Computed values

Compound & Symmetry & System & Theory & Remark & Result \\
\hline
Ru2Ni & P-3m1 & - & revPBE & - & density of states within about 0.4 eV of the Fermi level 1.311 states/eV per atom \\
ScInB$_2$O$_6$ & R$\bar{3}$ & (1,1) superlattice & MACE-MPA-0 (machine-learned potential) & - & elastic Debye temperature 615.5 K \\
CsLu$_2$CAs & P4mm & - & RPBE & doubtful: it includes the strain energy of another functional's geometry & formation energy -0.43 eV per atom \\
intermetallic CoMn & P$\bar{6}$m2 & - & r²SCAN & - & density of states within about 0.4 eV of the Fermi level 1.279 states/eV per atom \\